Calculated properties

1. InAlPSb (space group Pmm2): DFT-PBEsol volume per atom 21.6 Å³ per atom
2. Fe8MoW3 (space group P3m1), +2% biaxial strain in the (10-10) plane: EAM (force field) volume per atom 13.2 Å³ per atom